Simulation summary

At the r²SCAN+rVV10 level, C₉H₁₈O₅ in P2₁, #4 shows a mean Bader charge on carbon atoms of 0.29 e, a mean Bader charge on hydrogen atoms of 0.18 e and a mean Bader charge on oxygen atoms of -1.19 e.